First-principles data

formula, symmetry, method, remark, energy of mixing from MgCN2 and BaCN2 in the R-3m structure [meV/atom]
monoclinic BaMgC2N4, "P2/m, No. 10", revTPSS, doubtful: it includes the strain energy of another functional's geometry, 101.4